Calculated properties

| Crystal | Symmetry | System | Theory | Remark | r2SCAN E_act for NH3_ads dissociation [eV] | Activation barrier E_a for dissociative adsorption of NH3(g) calculated with the r2SCAN functional [eV] | Final-state energy for NH3 dissociation onto adjacent sites (r2SCAN) [eV] | r2SCAN transition-state energy for NH3 dissociation [eV] |
|---|---|---|---|---|---|---|---|---|
| Cu1 Ho1 P2 | #129 | (112) facet | r2SCAN | on (112), nearest to Ho and P | 1.21 | 0.08 | -0.01 | 0.08 |